DFT results

Formula  Symmetry  Theory  Formation energy [eV/atom]
tetragonal In4CuAu  I422, tetragonal  PET-MAD-S 1.6 (machine-learned potential)  -0.1
orthorhombic Sc2ZrN3  Immm, orthorhombic  PET-OMat-S (machine-learned potential)  -2.0